Ti2ZnN (10-10) (P6_3/mmc), 12.9 Å thin film; r²SCAN; E_surf 2.36 J m-2
MoNiSi (100) (Pnma), 11.9 Å thin film; r²SCAN+rVV10 (remark: doubtful: it includes the strain energy of another functional's geometry); E_surf 3.35 J m-2
PdZn3 (111) (Pm-3m), 8.8 Å thin film; HSE06 (remark: doubtful: it includes the strain energy of another functional's geometry); E_surf 0.98 J m-2
InAl3As4 (P3m1), (11-20) surface, 4.1 Å film; GGA-PBEsol; E_surf 0.58 J m-2
WMn2Al (110) (Fm-3m), 4.1 Å thin film; r²SCAN (remark: doubtful: it includes the strain energy of another functional's geometry); E_surf 2.02 J m-2
Au2CuIn (100) (I4/mmm), 8.3 Å thin film; LDA (remark: doubtful: it includes the strain energy of another functional's geometry); E_surf 1.41 J m-2
HfMoSi4 (101) (P4/mmm), 12.0 Å thin film; r²SCAN; E_surf 1.90 J m-2
Sc5CoAg4 (P4/mmm), (110) surface, 4.6 Å film; BEEF-vdW (remark: doubtful: it includes the strain energy of another functional's geometry); E_surf 1.14 J m-2
LaTaN2O (P21/m), (010) surface, 3.9 Å film; r²SCAN; E_surf 0.92 J m-2
TiRh5Zn2 (100) (I4/mmm), 9.8 Å thin film; r²SCAN; E_surf 2.25 J m-2
SrIrIn2Ga2 (Pmma), (001) surface, 14.5 Å film; PET-OMat-S (machine-learned potential); E_surf 0.57 J m-2
Ti3CN2 (100) (P4/nmm), 9.0 Å thin film; HSE12s (remark: doubtful: it includes the strain energy of another functional's geometry); E_surf 3.42 J m-2
CsKS (100) (P4/nmm), 7.6 Å thin film; r²SCAN+D3(BJ); E_surf 0.38 J m-2
NiHfAs2 (100) (P4/nmm), 9.5 Å thin film; r²SCAN; E_surf 1.28 J m-2
Fe2Sb3 (10-11) (R-3c), 7.8 Å thin film; PET-OMat-S (machine-learned potential); E_surf 0.99 J m-2
Zn5SSe3Te (11-20) (R3m), 4.0 Å thin film; GGA-PBEsol; E_surf 0.30 J m-2
SrNiCu2 (11-20) (R-3m), 4.1 Å thin film; HSE06 (remark: doubtful: it includes the strain energy of another functional's geometry); E_surf 1.00 J m-2
NiAl5 (P-3m1), (10-10) surface, 9.8 Å film; GGA-PBEsol; E_surf 1.16 J m-2
LiLa2SbO6 (010) (P2_1/c), 8.6 Å thin film; optPBE-vdW (remark: doubtful: it includes the strain energy of another functional's geometry); E_surf 1.28 J m-2
Ti3Bi (100) (I4/mcm), 10.7 Å thin film; PET-OMAD-S (machine-learned potential); E_surf 1.12 J m-2
Ni3Cu2Al (P-3m1), (0001) surface, 12.3 Å film; GGA-PBEsol; E_surf 2.20 J m-2
potassium hexafluoronickelate (110) (Fm-3m), 5.7 Å thin film; MACE-MPA-0 (machine-learned potential); E_surf 0.31 J m-2
Nb3W2Mo4 (P-3m1), (10-10) surface, 15.5 Å film; HISS (remark: doubtful: it includes the strain energy of another functional's geometry); E_surf 3.61 J m-2
In3Ga2P4Sb (010) (Cm), 8.2 Å thin film; HSE06; E_surf 0.63 J m-2